Calculated properties

Formula, Case, Functional, Remark, Result
amorphous oxide of Ga and Zn in the atomic ratio 5:1, "O atom (bonded to 3 Ga at 1.81 to 1.96 Å), defect-free, quenched sample 6", r2SCAN with semicore states, such values missed their lab check; a learned potential made the glass, ¹⁷O quadrupole coupling constant (C_Q) 4.45 MHz
the gas-phase dissociative ionization e⁻ + IrCp(CO)(NCMe) → IrCp(NCMe)⁺ (rearranged) + CO + 2 e⁻, NCMe: acetonitrile, B2GP-PLYP-D3(BJ)//ωB97X-D3(BJ), not checked against measurements, thermodynamic threshold energy at 0 K 8.80 eV
amorphous-phase InGaZnO4, "16 O atoms (those within 4 Å of the defect) at an O vacancy holding one H (charge -1; as H on metal; the missing O was bonded to 1 In, 1 Ga and 1 Zn; nearest metals Zn at 1.7 Å, In at 1.9 Å, Ga at 2.3 Å, Ga at 2.6 Å and Ga at 3.1 Å)", DFT-r2SCAN, "not checked against measurements; a learned potential made the glass; it may ionize in a larger cell; metals trap two of the electrons, and in HSE06 such forms are almost never as stable as charge +1; without the cell's charged background, about 0.2 eV higher per unit of positive charge", mean initial-state chemical shift in O 1s binding energy with respect to the same sites in the defect-free host -0.01 eV
"Y,H-codoped monoclinic HfO2 (P21/c) with Y on 3.12% of cation sites and H on 1.56% of anion sites", "stress-free, one quasi-random Hf31YO63H cell", r2SCAN+rVV10, -, mean Born effective charge on Y atoms 3.84 e; mean Born effective charge on Hf atoms 5.12 e; mean Born effective charge on O atoms -2.57 e; mean Born effective charge on H atoms -0.89 e